Calculations on Ti substituting for V in Ca3V2O8 in C2/m (1 in 8) with DFT-PBEsol yield a total magnetization of the cell of 0.999 Bohr magnetons and a max. atomic spin moment ms of 0.299 Bohr magnetons.

Calculations on substitutional Ta on the Mo site in V₂WMoTe₈ in P3m1, #156 (1 in every 4 substituted) with r²SCAN+rVV10 (remark: doubtful: the moment doesn't fit the electron count, so bands are partly filled on this k-mesh) yield a total magnetization of the cell of 8.119 Bohr magnetons and a max. atomic spin moment ms of 1.254 Bohr magnetons.

With HSE06+D3(BJ), we obtain for substitutional Te on the Se site (site 2 of 7) in V₂Pt₂SSe₇ in Pm, #6 (1 in every 14 substituted) a total magnetization of the cell of 4 Bohr magnetons and a max. atomic spin moment ms of 1.332 Bohr magnetons.

With r²SCAN+D3(BJ), we obtain for neutral Ga on the Se site (site 5 of 8) in InGa₃Al₄Se₈ in P3m1, #156 (48 atoms/cell) a total magnetization of the cell of 1 Bohr magnetons and a max. atomic spin moment ms of 0.141 Bohr magnetons.

Calculations on a neutral Se vacancy in TiSnS₂Se₂ in P-3m1, #164 (54 atoms/cell) with r²SCAN+D3(BJ) yield a total magnetization of the cell of 0.000 Bohr magnetons and a max. atomic spin moment ms of 0.066 Bohr magnetons.

Calculations on substitutional S on the Br site (site 2 of 2) in Cs₅HBr₄ in Fmmm, #69 (1 in every 12 substituted) with DFT-PBEsol (remark: doubtful) yield a total magnetization of the cell of 1 Bohr magnetons.

Calculations on Hf substituting for Ba (6-fold site) in Ba5Co5O14 in P-3m1 (1 in 5) with DFT (r2SCAN) yield a total magnetization of the cell of 9 Bohr magnetons and a max. atomic spin moment ms of 2.744 Bohr magnetons.

Calculations on substitutional Ra on the Cs site in Cs₂KMoF₆ in Fm-3m, #225 (1 in every 6 substituted) with hybrid DFT (HSE06) yield a total magnetization of the cell of 8 Bohr magnetons and a max. atomic spin moment ms of 1.982 Bohr magnetons.

Calculations on neutral Ir on the Te site in IrAsTe in Pmn2₁, #31 (24 atoms/cell) with DFT (r2SCAN) (remark: doubtful: the moment doesn't fit the electron count, so bands are partly filled on this k-mesh) yield a total magnetization of the cell of 0.852 Bohr magnetons and a max. atomic spin moment ms of 0.365 Bohr magnetons.

With r²SCAN+D3(BJ)-ATM, we obtain for a neutral K self-interstitial in CsKSiH₆ in F-43m, #216 (72 atoms/cell) (remark: doubtful: the moment doesn't fit the electron count, so bands are partly filled on this k-mesh) a total magnetization of the cell of 0.750 Bohr magnetons and a max. atomic spin moment ms of 0.009 Bohr magnetons.

With WC, we obtain for a neutral Se vacancy in La₃SeO₃ in R-3, #148 (28 atoms/cell) a total magnetization of the cell of 0.015 Bohr magnetons and a max. atomic spin moment ms of 0.003 Bohr magnetons.

With DFT (r2SCAN), we obtain for substitutional Na on the Sc site in wolframite-type ScNbO₄ (1 in every 4 substituted) a total magnetization of the cell of 2 Bohr magnetons and a max. atomic spin moment ms of 0.734 Bohr magnetons.

Calculations on P substituting for Se (site 2 of 3) in Mg2CdSe3 in Cc (1 in 18) with DFT (r2SCAN) yield a total magnetization of the cell of 1 Bohr magnetons and a max. atomic spin moment ms of 0.453 Bohr magnetons.

With TM, we obtain for a neutral Ga vacancy (site 7 of 8) in a sheet of Ga4Te2SeS (32-atom cell) (remark: doubtful) a total magnetization of the cell of 0.333 Bohr magnetons and a max. atomic spin moment ms of 0.075 Bohr magnetons.

Calculations on substitutional Cu on the Mn site (site 2 of 2) in MnSb₂Te₄ in P-1, #2 (1 in every 4 substituted) with GAM (remark: not the ground state) yield a total magnetization of the cell of 14 Bohr magnetons and a max. atomic spin moment ms of 4.225 Bohr magnetons.

With DFT-PBEsol, we obtain for substitutional Ag on the Sr site in SrSnO₃ in R-3c, #167 (12.5% Ag doping) (remark: doubtful: the moment doesn't fit the electron count, so bands are partly filled on this k-mesh) a total magnetization of the cell of 0.882 Bohr magnetons and a max. atomic spin moment ms of 0.221 Bohr magnetons.

With hybrid DFT (HSE06), we obtain for a neutral Se vacancy (next to 2 Mn) in CsGdMnSe3 in Cmcm (36-atom cell) (remark: not the ground state) a total magnetization of the cell of 72 Bohr magnetons and a max. atomic spin moment ms of 6.922 Bohr magnetons.

With GAM, we obtain for substitutional Mn on the Cu site in delafossite CuGaO₂ in R-3m, #166 (7.69% Mn doping) a total magnetization of the cell of 4.074 Bohr magnetons and a max. atomic spin moment ms of 4.071 Bohr magnetons.

With DFT (r2SCAN), we obtain for Si substituting for P (site 5 of 5) in In4Al2P5Sb in P1 (1 in 10) (remark: doubtful: the k-mesh, or the interpolation on it, may be too coarse) a total magnetization of the cell of 0.333 Bohr magnetons and a max. atomic spin moment ms of 0.080 Bohr magnetons.

Calculations on a neutral Mo vacancy (next to 6 Te) in TaMoSe₂Te₂ in P3m1, #156 (36 atoms/cell) with DFT-PBEsol (remark: doubtful) yield a total magnetization of the cell of 0.000 Bohr magnetons and a max. atomic spin moment ms of 0.000 Bohr magnetons.

Calculations on substitutional Ge on the Bi site in Bi₆MoO₁₂ in R-3, #148 (1 in every 18 substituted) with PBEsol+U yield a total magnetization of the cell of 1 Bohr magnetons and a max. atomic spin moment ms of 0.890 Bohr magnetons.

Calculations on Sb substituting for Hg in Cd5HgSeTe5 in P3m1 (1 in 4) with DFT (r2SCAN) (remark: doubtful: the moment doesn't fit the electron count, so bands are partly filled on this k-mesh) yield a total magnetization of the cell of 0.778 Bohr magnetons and a max. atomic spin moment ms of 0.323 Bohr magnetons.

Calculations on substitutional P on the O site (4-fold site) in fergusonite LuNbO₄ (12.5% P doping) with PBEsol+SOC yield a total magnetization of the cell of 0.999 Bohr magnetons, a max. atomic spin moment ms of 0.281 Bohr magnetons and a largest absolute orbital contribution to an atom's magnetic moment of 0.002 Bohr magnetons.

With DFT (r2SCAN), we obtain for a neutral O vacancy (site 8 of 10) in Li6CuB4O10 in P1 (42-atom cell) (remark: doubtful) a total magnetization of the cell of 2 Bohr magnetons.